DFT results

Q: What does vdW-DF3-opt2 give for CeCoIn₅ (P4/mmm)?
A: The spin moment of Ce is 0.74 μB and the spin moment of Co is 0.01 μB.

Q: What does r2SCAN0 give for CeSi (Pnma)?
A: The spin moment of Ce is 1.22 μB.

Task: estimate the r2SCAN+rVV10 result for Ce₇Ni₃ (P6₃mc) (remark: it relaxed far from the starting structure).
Answer: spin moment of Ce 0.43 μB

Task: estimate the r2SCAN0 result for filled skutterudite CeFe₄P₁₂ (Im3̄).
Answer: spin moment of Ce 0.95 μB

Q: What does RPBE give for CsCeCdSe₃ (Cmcm)?
A: The spin moment of Ce is 1.01 μB.

Q: What does RPBE give for CeAl2 (Fd-3m)?
A: The spin moment of Ce is 0.80 μB.
In experiments on it, the ordered moment is 0.89 μB (for Ce, maximum value in modulated-moment structure).

Task: estimate the revPBE result for Ce₃Pd₃Bi₄ (I4̄3d).
Answer: spin moment of Ce 0.49 μB

Q: What does hybrid DFT (HSE06) give for CeRhAs (Pnma)?
A: The spin moment of Ce is 0.99 μB.

Task: estimate the revTPSS result for CeTe₃ (Cmcm).
Answer: spin moment of Ce 0.80 μB